Simulation summary

thulium scandium indium telluride TmScIn2Te4 (P2/m, no. 10) by r2SCAN+rVV10 → resistivity times mean free path along worst axis 478 ×10⁻¹⁶ Ω m²
strontium cobalt silicide SrCoSi2 (Cmcm, no. 63) by r2SCAN → states at the Fermi level 0.42 per eV per atom
indium titanium oxide In2TiO5 (Cmcm, no. 63) by r2SCAN → field gradient Vzz (In) 9.60 ×10²¹ V/m², field gradient's asymmetry (In) 0.96, quadrupole coupling size (In) 179 MHz, highest NQR line (In) 27.5 MHz, field gradient Vzz (Ti) 3.69 ×10²¹ V/m², field gradient's asymmetry (Ti) 0.43
plutonium chloride Pu2Cl5 (C2/c, no. 15) by r2SCAN+rVV10 → formation energy -2.50 eV per atom
Sc2CSe (P63/mmc, no. 194) by r2SCAN → plasma frequency 1.03 eV, rms Fermi velocity 3.55 ×10⁵ m/s, resistivity times mean free path 172 ×10⁻¹⁶ Ω m², lowest plasma frequency 0.82 eV, highest plasma frequency 1.12 eV, resistivity times mean free path along best axis 149 ×10⁻¹⁶ Ω m²
NiCu3 intermetallic (Pm-3m, no. 221) by r2SCAN → states at the Fermi level 0.47 per eV per atom
FePd8Zn2 (Immm) by r2SCAN → resistivity times mean free path along worst axis 16.7 ×10⁻¹⁶ Ω m², spin polarisation of current 22 %
barium gallium tantalum oxide Ba2GaTaO6 (R-3m, no. 166) by r2SCAN → mean electron effective mass 1.60 electron masses